DFT results

compound, symmetry, method, remark, IP [eV]
Mo1 O12 Pr6 (213̄1), No. 148, r2SCAN, 4f levels left out, 5.51